Computed values

We ran r2SCAN+rVV10 on rescaled rev-vdW-DF2 geometries on a single boron atom substituted into the rhodium lattice 4.0 Å beneath the (110) face (B relaxes off the site) (remark: the same calculation in rev-vdW-DF2 missed its lab check on pure metals) and found that its ΔE for host + BH₃(g) → host with B in place of one Rh + 3/2 H₂(g) + Rh(s) is -0.08 eV and its seg. energy (ref. like site at depth 5.2 Å, negative favors this site) is 0.00 eV.

When the B_Mo defect 3.1 Å beneath the Si-terminated surface of tetragonal MoSi₂(112) (B relaxes off the site) is calculated with BEEF-vdW on rescaled rev-vdW-DF2 geometries (remark: the same calculation in rev-vdW-DF2 missed its lab check on pure metals; a host atom moved far off its site; metastable, as the impurity lies lower away from the site), the ΔE for host + BH₃(g) → host with B in place of one Mo + 3/2 H₂(g) + Mo(s) is 2.87 eV.

We ran BEEF-vdW on rescaled rev-vdW-DF2 geometries on substitutional Ru on one Si site 0.6 Å below the Si-terminated C54-TiSi₂(111) surface (axes a < b < c, Ru relaxes off the site) (remark: the same calculation in rev-vdW-DF2 missed its lab check on pure metals; the clean surface is partly reconstructed; metastable, as a structure with a displaced host atom lies lower) and found that its substitution energy of Ru for Si relative to bulk Ru and bulk Si is 1.06 eV and its seg. energy (ref. like site at depth 4.4 Å, negative favors this site) is 0.02 eV.

We ran RPBE on rescaled rev-vdW-DF2 geometries on CuAl₂(001) (θ phase, Al termination) with H on one top-plane Al site (H sits at the side of the vacancy, whose formation is included) (remark: the same calculation in rev-vdW-DF2 missed its lab check on pure metals; metastable, as the impurity lies lower away from the site) and found that its substitution energy (H taken from gaseous ½ H2, Al returned to solid Al) is 0.44 eV and its seg. energy (ref. like site at depth 4.7 Å, negative favors this site) is -0.97 eV.

We ran rev-vdW-DF2 on a single Mg-for-Pt substitution 4.0 Å under the terminating Si plane of PtSi(011) (axes b < a < c) (remark: this method missed its lab check on pure metals) and found that its substitution energy of Mg for Pt relative to bulk Mg and bulk Pt is 1.54 eV.

We ran r²SCAN on Al on Ta's site in amorphous Ta40W35Si25 (mean over sites) (remark: not checked against measurements; a learned potential made the glass; only 2 sites gave a value) and found that its E_sub with μ_Al and μ_Ta set to the bulk elements is 0.49 eV.

When a single tantalum atom substituted into the palladium lattice 3.9 Å beneath the (100) face is calculated with rev-vdW-DF2 (remark: this method missed its lab check on pure metals), the substitution energy of Ta for Pd relative to bulk Ta and bulk Pd is -3.15 eV.

We ran rev-vdW-DF2 on Al_Si in CoSi₂(110) (Co/Si-terminated, site depth 3.8 Å) (remark: this method missed its lab check on pure metals) and found that its substitution energy of Al for Si relative to bulk Al and bulk Si is 0.03 eV.